DFT results

1. monoclinic Sb$_{4}$SSe$_{2}$Te$_{3}$ (Cm, monoclinic), 2D sheet, 2 ML: PBE+D3(BJ) mean distance to the nearest neighbour 2.874 Å, height between the outermost atoms 17.09 Å, mean spacing of the layers 9.755 Å
2. rhombohedral Sb$_{2}$Se$_{3}$, 2D sheet, 1-layer-thick film: HSE06+D3(BJ) electron affinity 4.71 eV [experimental value: Sb2Se3 (Pnma): electron affinity = 4.15 eV]
3. Fe3CoPdNi (Amm2), (010) surface, 5.5 Å film: PBEsol density of states within about 0.2 eV of the Fermi level 1.107 states/eV per atom, spin polarisation near the Fermi level -62.46 %, largest spin moment on one atom 3.029 μB
4. hexagonal HfSTe (P$\bar{6}$m2, hexagonal), neutral tellurium on the sulfur site, relative to the pure elements, supercell of 24 atoms: PBE+D3(BJ) formation energy 1.21 eV